Calculated properties

Sc<sub>2</sub>PdGa<sub>2</sub> (space group Amm2, No. 38), same cell size and shape as Sc<sub>2</sub>NiGa<sub>2</sub>; DFT-r2SCAN; near-Fermi-level density of states (DOS, window half-width ≈ 0.2 eV): 0.600 states/eV per atom